Relaxed structures from a DFT study of these cases:
- an O vacancy with added Cl near the interface of amorphous HfO2 on amorphous Al2O3
- an O vacancy near the interface of amorphous HfO2 on amorphous Al2O3

They can include metastable forms and reference structures, such as a clean host or a free molecule. Learned potentials proposed many of the starting structures, and made any amorphous part.

A periodic cell (Al52ClHf40O157, charge +2, net moment 1 μB), relaxed in r2SCAN:
250
Lattice="11 0 0 0 11 0 0 0 23.3476" pbc="T T T"
Al 3.315 7.165 0.041
O 0.757 4.502 0.135
Hf 0.072 6.541 0.231
Hf 1.204 9.476 0.33
Hf 4.7 2.275 0.448
O 9.675 3.094 0.506
O 3.774 5.452 0.547
O 2.448 0.143 0.581
O 7.098 7.241 0.65
Hf 8.182 1.844 0.807
Hf 4.502 9.999 1.018
O 10.067 8.225 1.127
Hf 8.074 8.927 1.061
O 1.773 7.603 1.201
O 4.409 7.839 1.366
O 8.584 10.973 1.461
O 7.513 4.971 1.58
O 0.958 1.901 1.665
Hf 5.413 5.803 1.797
O 6.319 9.802 1.785
O 5.096 3.738 1.949
O 4.45 1.111 2.029
O 10.226 5.652 2.025
Hf 0.052 3.733 2.095
O 0.915 9.832 2.356
Hf 2.336 0.696 2.744
O 7.119 1.78 2.668
O 3.493 9.915 2.817
O 1.713 4.364 2.87
Hf 2.943 7.979 3.119
Hf 10.717 8.261 3.096
O 8.453 9.015 3.137
Hf 8.462 5.264 3.325
Hf 7.379 10.866 3.315
O 3.988 6.296 3.361
O 9.542 3.468 3.502
O 6.619 6.467 3.47
O 1.25 7.109 3.642
Hf 5.278 2.598 3.661
O 3.427 1.849 4.087
O 9.449 6.969 4.159
O 7.074 3.981 4.327
O 1.236 0.822 4.412
Hf 2.563 5.095 4.425
O 8.937 0.485 4.465
O 4.48 4.215 4.536
Hf 7.481 7.958 4.699
O 6.352 9.743 4.701
O 10.805 9.094 4.931
Hf 8.375 2.453 4.973
O 6.429 1.575 5.194
O 3.166 8.227 5.264
Hf 10.747 0.055 5.431
Hf 5.751 5.563 5.442
O 1.832 3.526 5.48
O 7.805 6.044 5.647
O 5.768 7.574 5.831
O 1.349 6.081 5.897
O 4.158 0.258 6.015
Hf 2.589 1.622 6.029
Hf 4.685 9.333 6.04
O 10.249 2.002 6.074
O 10.11 5.133 6.125
Hf 10.443 7.223 6.087
O 8.589 8.608 6.222
O 3.91 5.649 6.584
O 1.397 0.019 6.802
O 4.261 2.782 6.773
O 8.172 3.149 6.847
Hf 0.766 4.266 7.006
Hf 5.604 1.304 7.244
Hf 2.621 7.16 7.18
O 6.313 4.969 7.329
Hf 8.4 5.075 7.344
O 0.844 8.216 7.293
O 9.885 10.634 7.389
O 7.689 0.86 7.623
Hf 7.907 9.87 7.585
O 5.87 10.143 7.63
O 1.616 2.511 7.773
O 9.527 6.92 7.893
O 3.694 8.765 7.879
Hf 9.476 1.766 7.985
Hf 4.619 4.237 8.156
O 10.179 3.824 8.325
O 1.758 5.52 8.325
Hf 0.66 9.974 8.352
O 3.842 0.859 8.534
O 5.825 2.704 8.895
O 0.052 0.84 9.318
O 8.412 5.498 9.419
O 8.373 9.3 9.382
O 4.301 5.866 9.501
Hf 4.293 10.129 9.51
Hf 2.193 1.708 9.574
O 3.325 3.484 9.604
O 2.114 10.392 9.725
O 8.999 2.189 9.903
Hf 9.428 7.449 9.872
O 0.026 8.684 9.916
O 5.743 8.595 10.019
Hf 2.399 5.279 10.241
Hf 9.775 4.063 10.294
O 2.329 7.338 10.316
O 5.895 0.148 10.378
O 0.943 3.859 10.484
Hf 5.417 2.24 10.893
Hf 4.447 7.369 10.886
O 10.406 6.025 10.985
O 3.645 1.296 11.129
Hf 7.206 9.736 11.073
Cl 7.384 4.352 11.151
Hf 10.194 0.958 11.267
O 3.642 9.213 11.326
O 8.243 7.827 11.446
Hf 1.529 9.024 11.395
O 1.246 1.537 11.578
O 8.32 0.287 11.753
O 4.723 3.748 11.94
O 10.154 2.935 12.003
O 10.956 10.196 12.07
Al 0.903 3.278 12.198
O 3.315 5.948 12.213
O 5.82 6.649 12.238
O 6.497 1.941 12.642
Al 2.735 1.234 12.69
Al 10.641 6.225 12.724
O 0.929 7.514 12.848
Al 5.011 5.172 12.864
Al 7.358 7.301 12.93
O 6.841 9.132 12.991
O 0.736 4.876 13.085
O 2.087 10.475 13.224
Al 8.093 1.331 13.302
O 2.206 2.916 13.376
O 8.918 6.075 13.387
O 4.213 0.678 13.642
O 9.87 0.883 13.593
Al 2.405 6.729 13.586
O 6.486 4.55 13.946
Al 0.304 10.729 13.864
O 3.438 8.15 14.022
Al 5.627 1.557 14.15
O 8.613 2.866 14.224
Al 8.212 4.569 14.186
Al 3.563 10.031 14.255
O 4.457 5.695 14.532
O 7.026 0.479 14.561
Al 1.546 4.11 14.691
O 6.742 7.296 14.743
Al 6.804 9.715 14.664
O 0.846 1.212 14.935
Al 10.216 2.171 14.905
Al 4.842 7.493 14.999
O 1.979 5.864 15.095
O 5.133 9.456 15.245
O 10.753 9.669 15.174
O 10.83 3.86 15.324
Al 5.434 4.474 15.359
O 5.253 2.681 15.527
O 8.167 9.191 15.669
O 3.101 10.835 15.787
O 8.387 5.208 15.873
Al 8.157 7.353 15.945
Al 2.199 1.36 16.044
O 2.413 3.216 16.001
O 9.954 7.091 16.129
O 9.591 1.247 16.282
Al 9.279 10.438 16.372
Al 10.252 5.212 16.451
Al 0.04 8.476 16.464
O 4.255 7.246 16.657
Al 2.319 6.282 16.835
O 5.867 4.895 17.014
Al 4.306 10.28 17.037
O 1.607 7.942 17.137
Al 5.542 2.291 17.3
Al 7.653 4.699 17.448
O 0.732 5.535 17.361
O 7.256 2.86 17.457
O 7.335 7.121 17.516
O 5.38 0.607 17.56
Al 8.547 1.679 17.604
O 10.341 9.701 17.611
O 8.028 0.007 17.651
O 2.542 1.547 17.749
Al 2.552 3.38 17.799
Al 5.571 7.545 17.808
O 3.195 5.151 17.937
O 9.581 4.414 17.962
O 5.48 9.253 17.965
O 2.932 10.067 18.212
O 4.421 3.13 18.473
Al 4.889 4.944 18.547
Al 6.742 10.328 18.632
Al 2.089 8.655 18.695
O 1.161 3.527 18.936
Al 0.183 5.04 19.032
O 9.181 2.07 19.174
O 7.636 5.153 19.177
O 5.294 6.568 19.214
Al 10.675 10.376 19.222
Al 2.678 0.505 19.265
Al 7.986 7.027 19.312
O 0.843 0.638 19.518
O 9.703 6.96 19.525
O 7.561 8.907 19.471
Al 8.833 3.853 19.641
O 0.67 9.004 19.684
O 1.107 6.265 19.978
O 3.05 7.921 19.952
O 6.695 0.445 20.121
Al 0.972 2.295 20.193
O 2.726 1.984 20.315
O 5.347 4.431 20.324
Al 3.957 3.194 20.44
O 9.45 10.773 20.398
Al 8.272 1.27 20.543
Al 0 7.577 20.467
O 3.777 10.648 20.544
O 10.295 4.25 20.556
Al 2.685 6.316 20.796
O 7.846 3.04 20.894
Al 5.73 6.111 21.016
O 7.254 7.034 21.042
O 2.97 4.533 21.14
Al 7.235 8.786 21.188
Al 3.975 8.894 21.152
Al 5.28 0.305 21.28
O 5.059 2.244 21.467
O 5.648 9.394 21.571
Al 6.386 3.494 21.666
O 4.319 6.977 21.74
O 0.471 2.403 21.91
Al 9.569 10.632 22.141
O 0.11 8.107 22.181
O 8.509 1.019 22.323
Al 10.394 3.869 22.34
O 6.398 5.109 22.443
O 8.4 9.317 22.428
O 1.948 6.349 22.452
O 9.463 5.558 22.72
O 3.117 8.973 22.797
Al 2.518 4.559 22.92
O 0.116 10.961 22.887
O 5.168 0.382 23.063
Al 1.348 1.528 23.275
O 6.631 2.72 23.319
O 2.826 2.788 23.253
Al 7.8 5.746 23.321

A periodic cell (Al52ClHf40O157, charge +3), relaxed in r2SCAN:
250
Lattice="11 0 0 0 11 0 0 0 23.3476" pbc="T T T"
Al 3.321 7.17 0.044
O 0.766 4.506 0.152
Hf 0.078 6.543 0.254
Hf 1.212 9.479 0.325
Hf 4.705 2.277 0.436
O 9.684 3.096 0.52
O 3.778 5.46 0.55
O 2.455 0.144 0.582
O 7.106 7.244 0.658
Hf 8.184 1.852 0.804
Hf 4.51 10.002 1.025
O 10.066 8.222 1.148
Hf 8.076 8.934 1.064
O 1.785 7.611 1.21
O 4.418 7.841 1.369
O 8.592 10.982 1.471
O 7.516 4.975 1.583
O 0.971 1.905 1.674
Hf 5.42 5.811 1.787
O 6.328 9.811 1.791
O 5.096 3.744 1.935
O 4.441 1.12 2.026
O 10.217 5.637 2.03
Hf 0.063 3.732 2.111
O 0.915 9.863 2.353
Hf 2.332 0.686 2.746
O 7.109 1.785 2.653
O 3.495 9.909 2.826
O 1.722 4.385 2.877
Hf 2.939 7.975 3.119
Hf 10.706 8.327 3.116
O 8.464 9.041 3.151
Hf 8.482 5.284 3.317
Hf 7.392 10.884 3.318
O 3.993 6.295 3.368
O 9.56 3.49 3.542
O 6.623 6.47 3.475
Hf 5.273 2.592 3.625
O 1.224 7.16 3.66
O 3.446 1.812 4.106
O 9.458 6.993 4.169
O 7.086 3.997 4.333
O 1.225 0.83 4.422
Hf 2.593 5.085 4.435
O 8.938 0.538 4.487
O 4.498 4.199 4.523
Hf 7.481 7.972 4.701
O 6.309 9.754 4.673
Hf 8.381 2.501 5.004
O 10.813 9.136 4.967
O 6.422 1.593 5.177
O 3.181 8.209 5.277
Hf 5.78 5.561 5.412
Hf 10.734 0.091 5.455
O 1.816 3.507 5.462
O 7.811 6.07 5.665
O 5.769 7.571 5.846
O 1.375 6.066 5.907
Hf 2.571 1.632 6.023
Hf 4.69 9.316 6.017
O 4.106 0.244 6.108
O 10.277 2.047 6.134
Hf 10.485 7.25 6.084
O 10.111 5.175 6.186
O 8.566 8.699 6.183
O 3.908 5.598 6.538
O 1.377 0.06 6.845
O 4.235 2.789 6.771
O 8.184 3.208 6.875
Hf 0.751 4.241 6.979
Hf 5.62 1.301 7.146
Hf 2.671 7.097 7.216
O 0.905 8.208 7.309
O 6.317 5.027 7.352
Hf 8.413 5.149 7.412
O 9.882 10.653 7.425
O 7.693 0.854 7.541
Hf 7.914 9.868 7.612
O 5.867 10.134 7.646
O 1.704 2.544 7.835
O 9.49 7.058 7.848
O 3.691 8.755 7.893
Hf 9.437 1.791 8.009
Hf 4.65 4.262 8.122
O 10.226 3.787 8.344
O 1.685 5.497 8.334
Hf 0.628 9.947 8.35
O 5.895 2.652 8.699
O 3.956 0.972 8.765
O 4.091 6.052 9.285
O 10.989 0.882 9.381
O 8.405 9.37 9.445
Hf 4.266 10.075 9.442
O 8.49 5.464 9.483
Hf 2.066 1.69 9.649
O 2.083 10.434 9.687
O 3.536 3.495 9.787
O 8.904 2.265 9.933
Hf 9.418 7.395 9.863
O 0.044 8.649 9.919
O 5.757 8.596 10.082
Hf 2.347 5.263 10.217
Hf 9.77 4.1 10.254
O 5.848 0.159 10.401
Hf 5.151 2.105 10.518
O 1.014 3.704 10.451
O 2.261 7.249 10.586
Cl 6.253 4.468 10.806
O 10.529 6.011 10.94
Hf 4.428 7.343 10.912
Hf 7.199 9.753 11.085
O 3.449 1.299 11.205
O 3.609 9.197 11.237
Hf 10.096 0.997 11.305
O 8.258 7.826 11.449
Hf 1.473 9.007 11.433
O 1.091 1.491 11.711
O 8.133 0.491 11.846
O 10.103 3.04 12.031
O 3.486 5.665 12.133
O 10.827 10.18 12.062
Al 0.879 3.282 12.214
O 5.804 6.761 12.34
O 6.08 2.235 12.498
Al 10.691 6.229 12.69
Al 2.612 1.187 12.773
O 4.841 3.086 12.795
Al 5.204 5.092 12.819
O 0.938 7.517 12.903
O 0.873 4.936 13.017
Al 7.39 7.341 12.951
O 6.93 9.177 13.008
O 2.009 10.362 13.218
O 8.989 6.017 13.324
Al 8.134 1.325 13.444
O 2.188 2.911 13.384
Al 2.434 6.572 13.498
O 9.855 0.864 13.637
O 4.084 0.601 13.681
O 6.614 4.563 13.93
O 3.461 8.039 13.896
Al 0.256 10.673 13.854
Al 5.376 1.661 14.115
Al 8.322 4.576 14.212
O 8.609 2.845 14.257
Al 3.511 9.929 14.257
O 6.835 0.595 14.424
O 4.536 5.636 14.47
Al 6.751 9.804 14.643
Al 1.595 4.08 14.711
O 6.814 7.278 14.744
O 0.871 1.171 14.902
Al 10.264 2.163 14.926
Al 4.874 7.438 14.913
O 2.057 5.808 15.079
O 5.108 9.398 15.156
O 10.721 9.667 15.202
O 10.842 3.877 15.258
Al 5.521 4.483 15.348
O 5.242 2.715 15.561
O 8.118 9.295 15.658
O 3.045 10.725 15.808
O 8.446 5.172 15.888
O 2.395 3.143 16.01
Al 8.159 7.453 15.966
Al 2.19 1.289 16.07
O 9.941 7.123 16.134
O 9.62 1.257 16.299
Al 9.3 10.445 16.408
Al 10.266 5.228 16.453
Al 0.059 8.477 16.485
O 4.269 7.216 16.587
Al 2.373 6.279 16.809
O 5.914 4.913 17.009
O 1.631 7.936 17.137
Al 4.264 10.272 17.078
Al 5.563 2.28 17.308
O 0.761 5.539 17.329
O 5.383 0.59 17.524
O 7.274 2.856 17.458
Al 7.688 4.69 17.453
O 7.346 7.156 17.511
Al 8.573 1.692 17.629
O 10.357 9.699 17.636
O 8.04 0.027 17.662
O 2.577 1.505 17.761
Al 2.589 3.347 17.796
Al 5.565 7.531 17.77
O 3.223 5.126 17.906
O 5.477 9.242 17.93
O 9.626 4.413 17.972
O 2.92 10.053 18.258
O 4.445 3.118 18.474
Al 4.913 4.936 18.537
Al 6.736 10.331 18.62
Al 2.082 8.632 18.717
O 1.19 3.515 18.917
Al 0.224 5.029 19.011
O 9.205 2.083 19.192
O 7.665 5.164 19.169
O 5.299 6.568 19.191
Al 2.675 0.497 19.305
Al 7.986 7.046 19.308
Al 10.686 10.374 19.252
O 0.844 0.646 19.536
O 9.699 6.991 19.53
O 7.553 8.925 19.466
Al 8.863 3.872 19.66
O 0.676 9.002 19.711
O 1.119 6.273 19.96
O 3.064 7.917 19.961
O 6.692 0.462 20.107
Al 0.973 2.311 20.203
O 2.73 1.994 20.323
O 5.359 4.437 20.318
Al 3.966 3.2 20.448
O 9.447 10.776 20.407
Al 8.274 1.279 20.547
Al -0.001 7.57 20.484
O 10.338 4.251 20.56
O 3.784 10.654 20.563
Al 2.691 6.319 20.802
O 7.864 3.056 20.901
Al 5.734 6.119 21.01
O 7.254 7.045 21.032
O 2.978 4.54 21.143
Al 7.243 8.795 21.187
Al 3.986 8.895 21.16
Al 5.293 0.309 21.286
O 5.069 2.251 21.472
O 5.658 9.402 21.573
Al 6.398 3.506 21.667
O 4.329 6.981 21.745
O 0.478 2.406 21.922
Al 9.57 10.639 22.149
O 0.114 8.104 22.199
O 8.503 1.021 22.326
Al 10.408 3.874 22.354
O 6.405 5.121 22.441
O 8.405 9.319 22.435
O 1.949 6.353 22.455
O 9.473 5.559 22.723
O 3.124 8.976 22.801
Al 2.523 4.564 22.925
O 0.119 10.964 22.891
O 5.182 0.385 23.069
Al 1.357 1.533 23.281
O 6.637 2.734 23.318
O 2.832 2.793 23.251
Al 7.809 5.749 23.323

A periodic cell (Al52ClHf40O157, charge +1), relaxed in r2SCAN:
250
Lattice="11 0 0 0 11 0 0 0 23.3476" pbc="T T T"
Al 7.754 5.763 -0.002
O 0.743 4.551 0.151
Hf 0.015 6.579 0.27
Hf 1.172 9.554 0.35
O 2.409 0.202 0.503
Hf 4.687 2.301 0.464
O 9.664 3.102 0.54
O 3.819 5.454 0.532
O 6.961 7.238 0.649
Hf 8.152 1.857 0.805
Hf 4.457 10.029 1.015
O 9.824 8.109 1.148
Hf 7.955 8.941 1.079
O 1.397 7.709 1.44
O 4.337 7.828 1.399
O 8.505 10.973 1.427
O 7.491 5.001 1.61
O 0.972 1.966 1.663
Hf 5.411 5.816 1.868
O 6.226 9.815 1.868
O 4.38 1.105 2.013
O 5.074 3.743 1.976
O 10.213 5.644 2.056
Hf 0.055 3.773 2.153
O 0.665 10.025 2.289
O 7.045 1.776 2.609
O 3.26 9.903 2.639
Hf 2.298 0.749 2.738
O 1.673 4.416 3.006
Hf 10.702 8.311 3.016
O 8.431 9.08 3.148
Hf 2.89 7.956 3.165
Hf 8.47 5.299 3.365
O 3.934 6.266 3.379
Hf 7.36 10.902 3.372
O 9.545 3.488 3.538
O 6.593 6.483 3.495
Hf 5.295 2.602 3.678
O 1.17 7.176 3.934
O 3.462 1.83 4.113
O 9.459 7.026 4.138
O 7.084 3.969 4.336
O 8.977 0.552 4.45
O 1.264 0.84 4.436
O 4.525 4.219 4.591
Hf 2.635 5.061 4.567
Hf 7.527 7.988 4.716
O 6.338 9.752 4.721
O 10.806 9.128 4.932
Hf 8.402 2.49 5.025
O 3.292 8.477 5.021
O 6.473 1.549 5.138
Hf 10.762 0.068 5.431
O 1.888 3.466 5.544
Hf 5.804 5.567 5.498
O 7.855 6.03 5.574
Hf 10.853 7.19 5.94
O 5.82 7.556 5.886
O 10.262 5.109 6.041
O 4.203 0.229 6.058
Hf 2.644 1.57 6.071
O 10.353 2.035 6.136
O 1.571 6.007 6.147
Hf 4.71 9.273 6.08
O 8.517 8.689 6.23
O 3.999 5.641 6.688
O 1.426 0.005 6.805
O 4.332 2.768 6.796
O 8.276 3.225 6.861
Hf 0.783 4.153 7.066
Hf 5.655 1.248 7.229
O 6.44 4.961 7.345
Hf 8.57 5.2 7.279
O 1.127 8.196 7.307
O 7.759 0.872 7.437
O 9.933 10.625 7.41
Hf 7.939 9.88 7.608
O 9.789 7.001 7.719
O 5.911 10.161 7.719
Hf 2.736 6.938 7.758
O 1.75 2.475 7.857
O 3.803 8.692 7.948
Hf 9.501 1.763 7.995
Hf 4.811 4.163 8.181
Hf 0.69 9.914 8.32
O 10.189 3.807 8.439
O 1.749 5.256 8.495
O 3.884 0.849 8.597
O 5.949 2.548 8.843
O 0.058 0.857 9.337
O 8.412 5.621 9.27
O 4.295 5.905 9.344
O 8.424 9.232 9.386
Hf 4.308 10.101 9.507
Hf 2.164 1.666 9.679
O 2.105 10.366 9.717
Hf 9.44 7.349 9.761
O 8.847 2.103 9.882
O 3.744 3.468 9.869
O 0.077 8.601 9.879
O 5.783 8.552 10.043
O 2.399 7.226 10.099
Hf 9.341 4.05 10.27
Hf 2.515 5.081 10.342
O 5.897 0.107 10.426
O 1.285 3.544 10.505
Hf 5.384 2.121 10.85
O 10.384 5.851 10.9
Hf 4.496 7.319 10.854
Cl 6.907 4.267 10.999
Hf 7.258 9.656 11.083
Hf 10.169 0.92 11.249
O 3.581 1.205 11.17
O 3.612 9.099 11.291
O 8.287 7.755 11.433
Hf 1.492 8.967 11.362
O 1.162 1.397 11.687
O 8.37 0.168 11.772
O 10.108 2.977 11.864
O 10.949 10.111 12.063
Al 0.852 3.193 12.187
O 3.386 5.813 12.16
O 5.819 6.566 12.252
O 6.596 1.837 12.465
Al 10.654 6.127 12.624
Al 2.696 1.188 12.745
O 4.666 3.284 12.675
O 0.992 7.394 12.725
Al 5.078 5.01 12.902
Al 7.371 7.248 12.92
O 0.759 4.814 13.03
O 6.854 9.079 12.994
Al 8.075 1.293 13.307
O 8.949 5.982 13.333
O 2.08 10.422 13.262
O 2.075 2.817 13.437
O 9.903 0.899 13.548
Al 2.472 6.656 13.557
O 4.196 0.688 13.657
Al 5.444 1.936 13.856
Al 0.299 10.702 13.852
O 6.538 4.531 14.011
O 3.453 8.109 13.972
O 8.645 2.849 14.181
Al 8.258 4.543 14.224
Al 3.585 10.032 14.26
O 6.971 0.572 14.526
O 4.457 5.688 14.502
Al 6.766 9.841 14.612
Al 1.518 4.076 14.681
O 6.766 7.218 14.732
Al 10.216 2.152 14.903
O 0.805 1.148 15.005
Al 4.867 7.492 14.954
O 1.962 5.84 15.071
O 5.134 9.426 15.197
O 10.701 9.65 15.154
O 10.807 3.865 15.326
Al 5.431 4.511 15.389
O 5.205 2.739 15.526
O 8.099 9.239 15.647
O 3.095 10.818 15.805
O 8.406 5.177 15.9
Al 8.124 7.416 15.94
O 2.371 3.204 16.013
Al 2.183 1.346 16.056
O 9.912 7.116 16.135
O 9.54 1.255 16.269
Al 9.23 10.452 16.365
Al 10.23 5.223 16.462
Al 0.009 8.493 16.462
O 4.239 7.245 16.613
Al 2.301 6.297 16.809
O 5.862 4.949 17.031
O 1.586 7.963 17.133
Al 4.263 10.303 17.071
Al 5.511 2.291 17.259
O 0.705 5.578 17.371
O 7.223 2.88 17.462
Al 7.634 4.715 17.461
O 7.318 7.157 17.51
O 5.354 0.614 17.601
Al 8.51 1.694 17.597
O 10.312 9.728 17.604
O 7.993 0.024 17.658
O 2.515 1.548 17.764
Al 2.533 3.386 17.797
Al 5.542 7.548 17.778
O 3.163 5.17 17.921
O 9.577 4.436 17.995
O 5.432 9.255 17.96
O 2.892 10.085 18.249
O 4.39 3.145 18.446
Al 4.851 4.955 18.536
Al 6.684 10.36 18.616
Al 2.042 8.67 18.704
O 1.142 3.56 18.938
Al 0.154 5.069 19.045
O 9.166 2.074 19.165
O 7.617 5.183 19.187
O 5.26 6.585 19.193
Al 10.63 10.401 19.225
Al 2.626 0.534 19.289
Al 7.962 7.07 19.301
O 0.793 0.669 19.536
O 9.675 6.997 19.529
O 7.519 8.945 19.454
Al 8.81 3.865 19.646
O 0.624 9.025 19.691
O 2.993 7.946 19.981
O 6.653 0.458 20.126
O 1.05 6.28 20.052
Al 0.916 2.337 20.201
O 2.676 2.024 20.325
O 5.291 4.448 20.308
O 9.403 10.769 20.408
Al 8.238 1.276 20.53
Al 3.903 3.233 20.461
Al 10.949 7.615 20.503
O 10.268 4.247 20.577
O 3.721 10.687 20.577
O 7.788 3.036 20.849
Al 2.637 6.353 20.839
Al 5.739 6.118 20.971
O 7.229 7.079 21.017
O 2.92 4.582 21.174
Al 7.188 8.825 21.17
Al 3.929 8.939 21.152
Al 5.245 0.34 21.289
O 5.012 2.271 21.471
O 5.598 9.421 21.563
Al 6.357 3.504 21.654
O 4.337 6.994 21.707
O 0.449 2.439 21.928
O 0.059 8.145 22.217
Al 9.504 10.639 22.16
O 8.476 1.054 22.309
Al 10.364 3.897 22.38
O 6.415 5.122 22.384
O 8.316 9.341 22.442
O 1.977 6.449 22.556
O 9.416 5.563 22.744
O 3.104 8.953 22.836
O 0.057 10.977 22.878
Al 2.503 4.601 22.96
O 5.171 0.409 23.07
Al 1.338 1.589 23.271
O 2.82 2.838 23.264
O 6.608 2.756 23.308
Al 3.475 7.154 23.319
